Q: What does HSE06 give for the (N_{i} + O_{i}) complex in 4H-carborundum in P6_3mc (4H polytype, charge +2, spin 1/2, about Cs symmetry, nucleus: C with 1 N at 1.43 Å, 1 O at 1.43 Å and 2 Si at 1.90 Å, 1.43 Å from the atom with the most spin)?
A: The ¹³C hyperfine A-tensor eigenvalue closest to zero is 12.3 MHz, the A(¹³C) principal value (second largest in magnitude) is -23.1 MHz, the largest-magnitude principal component of the carbon-13 HFC tensor is -26.0 MHz and the core polarisation term of the ¹³C isotropic HFCC is -12.1 MHz.

Q: What does HSE06 give for N on C's site in C in Fd-3m (charge 0, spin 1/2, about C3v symmetry, nucleus: C with 4 C at 1.54 to 1.55 Å, 2.52 Å from the atom with the most spin, mean of 6 alike)?
A: The ¹³C hyperfine A-tensor eigenvalue closest to zero is 8.00 MHz, the A(¹³C) principal value (second largest in magnitude) is 8.52 MHz, the largest-magnitude principal component of the carbon-13 HFC tensor is 11.8 MHz and the core polarisation term of the ¹³C isotropic HFCC is -0.80 MHz.